Calculated properties

PBE0-D3(BJ)//ωB97X-D3(BJ) gives vapor-phase Sb(NH<sub>2</sub>)<sub>3</sub> splitting into neutral Sb(NH<sub>2</sub>)<sub>2</sub> and NH<sub>2</sub> fragments (remark: not checked against measurements) a D_0 of 2.82 eV.

PBE0-D3(BJ)//ωB97X-D3(BJ) predicts that the gas-phase dissociation HfCl2(OtBu) → HfCl(OtBu) + Cl (remark: not checked against measurements; the spin-orbit correction may lower a closed shell slightly too much) has a D_0 of 5.27 eV.

CCSD(T)//ωB97X-D3(BJ) gives the gas-phase dissociation InMe3(CO) → InMe2(CO) + CH3 (remark: not checked against measurements) a D_0 of 2.78 eV.

B2GP-PLYP-D3(BJ)//ωB97X-D3(BJ) predicts that the gas-phase dissociation HfMeCl2 → HfCl2 + CH3 (remark: not checked against measurements; spin-contaminated) has a D_0 of 3.11 eV.

CCSD(T)//ωB97X-D3(BJ) gives the reaction NbBr<sub>4</sub>(g) → NbBr<sub>3</sub>(g) + Br(g) (remark: not checked against measurements) a D_0 of 3.47 eV.

B2GP-PLYP-D3(BJ)//ωB97X-D3(BJ) gives vapor-phase SiF<sub>3</sub>(O<sub>2</sub>CH) splitting into neutral SiF<sub>3</sub> and O<sub>2</sub>CH fragments (remark: not checked against measurements) a D_0 of 5.53 eV.

B2GP-PLYP-D3(BJ)//ωB97X-D3(BJ) gives the gas-phase dissociation SiH2(SMe) → SiH(SMe) + H (remark: not checked against measurements) a D_0 of 2.22 eV.

B2GP-PLYP-D3(BJ)//ωB97X-D3(BJ) gives the gas-phase dissociation RhCp(C2H4)2 → RhCp(C2H4) + C2H4 (remark: not checked against measurements) a D_0 of 1.88 eV.

ωB97M-V//ωB97X-D3(BJ) gives the reaction C<sub>2</sub>HCl<sub>3</sub>(g) → CCl<sub>2</sub>CCl(g) + H(g) (parent molecule: trichloroethylene) (remark: not checked against measurements) a D_0 of 4.73 eV.

ωB97M-V//ωB97X-D3(BJ) predicts that the gas-phase dissociation SnH2Cl2 → SnHCl2 + H (remark: not checked against measurements) has a D_0 of 3.04 eV.

ωB97M-V//ωB97X-D3(BJ) gives the gas-phase dissociation Sn(OH)(dmamp) → Sn(dmamp) + OH (dmamp: 1-dimethylamino-2-methyl-2-propoxo) (remark: not checked against measurements) a D_0 of 4.20 eV.

r2SCAN-D4//ωB97X-D3(BJ) gives the gas-phase dissociation RuBr4 → RuBr3 + Br (remark: not checked against measurements) a D_0 of 2.23 eV.

ωB97M-V//ωB97X-D3(BJ) gives the reaction As<sub>2</sub>H<sub>4</sub>(g) → AsH<sub>2</sub>AsH(g) + H(g) (parent molecule: diarsane) (remark: not checked against measurements) a D_0 of 3.03 eV.

r2SCAN-D4//ωB97X-D3(BJ) predicts that the gas-phase dissociation Rh(C5Me5)(cod) → Rh(cod) + C5Me5 (cod: 1,5-cyclooctadiene) (remark: not checked against measurements) has a D_0 of 3.81 eV.

r2SCAN-D4//ωB97X-D3(BJ) predicts that the gas-phase dissociation SiMe3(OMe) → SiMe3 + OCH3 (remark: not checked against measurements) has a D_0 of 4.70 eV.

ωB97M-V//ωB97X-D3(BJ) predicts that the reaction GeF(NH<sub>2</sub>)<sub>3</sub>(g) → Ge(NH<sub>2</sub>)<sub>3</sub>(g) + F(g) (remark: not checked against measurements) has a D_0 of 5.61 eV.

B2GP-PLYP-D3(BJ)//ωB97X-D3(BJ) predicts that the reaction HSO<sub>2</sub>(g) → S(O)H(g) + O(g) (remark: not checked against measurements) has a D_0 of 3.74 eV.

r2SCAN-D4//ωB97X-D3(BJ) gives the reaction WOS<sub>2</sub>(g) → WS<sub>2</sub>(g) + O(g) (remark: not checked against measurements; a ground state's spin is unsure) a D_0 of 6.64 eV.

PBE0-D3(BJ)//ωB97X-D3(BJ) predicts that the gas-phase dissociation PhOMe → OPh + CH3 (parent molecule: anisole) (remark: not checked against measurements) has a D_0 of 2.64 eV.

B2GP-PLYP-D3(BJ)//ωB97X-D3(BJ) predicts that the gas-phase dissociation Ru(EtCp)Me(CO)2 → Ru(EtCp)Me(CO) + CO (remark: not checked against measurements) has a D_0 of 2.29 eV.

r2SCAN-D4//ωB97X-D3(BJ) gives the gas-phase dissociation MoO(NH2) → MoO + NH2 (remark: not checked against measurements) a D_0 of 3.89 eV.

CCSD(T)//ωB97X-D3(BJ) gives vapor-phase GeF<sub>2</sub>(NH<sub>2</sub>)<sub>2</sub> splitting into neutral GeF<sub>2</sub>(NH<sub>2</sub>) and NH<sub>2</sub> fragments (remark: not checked against measurements) a D_0 of 3.93 eV.

PBE0-D3(BJ)//ωB97X-D3(BJ) gives the gas-phase dissociation Nb(NMe2)2 → Nb(NMe2) + NMe2 (remark: not checked against measurements) a D_0 of 3.43 eV.

CCSD(T)//ωB97X-D3(BJ) gives the reaction SiH<sub>3</sub>Cl(g) → SiH<sub>3</sub>(g) + Cl(g) (remark: not checked against measurements) a D_0 of 4.60 eV.

CCSD(T)//ωB97X-D3(BJ) predicts that the reaction CFBr<sub>2</sub>I(g) → CFBrI(g) + Br(g) (remark: not checked against measurements) has a D_0 of 2.47 eV.

B2GP-PLYP-D3(BJ)//ωB97X-D3(BJ) gives the reaction IrF<sub>2</sub>Cl<sub>2</sub>(g) → IrFCl<sub>2</sub>(g) + F(g) (remark: not checked against measurements) a D_0 of 3.31 eV.

ωB97M-V//ωB97X-D3(BJ) predicts that the gas-phase dissociation MoCp2Br → MoCp2 + Br (remark: not checked against measurements) has a D_0 of 2.87 eV.

ωB97M-V//ωB97X-D3(BJ) gives the reaction GeH(CF<sub>3</sub>)(g) → Ge(CF<sub>3</sub>)(g) + H(g) (remark: not checked against measurements) a D_0 of 2.91 eV.

B2GP-PLYP-D3(BJ)//ωB97X-D3(BJ) gives the gas-phase dissociation Mn(CO)2 → Mn(CO) + CO (remark: not checked against measurements; spin-contaminated; a ligand is only loosely held, with no true bond) a D_0 of 0.52 eV.

ωB97M-V//ωB97X-D3(BJ) predicts that the gas-phase dissociation InH2Me → InHMe + H (remark: not checked against measurements) has a D_0 of 3.06 eV.

B2GP-PLYP-D3(BJ)//ωB97X-D3(BJ) predicts that the gas-phase dissociation Mo(NtBu)2Me2 → Mo(NtBu)2Me + CH3 (remark: not checked against measurements) has a D_0 of 3.07 eV.

B2GP-PLYP-D3(BJ)//ωB97X-D3(BJ) predicts that the reaction SnS<sub>2</sub>(g) → SnS(g) + S(g) (remark: not checked against measurements) has a D_0 of 2.29 eV.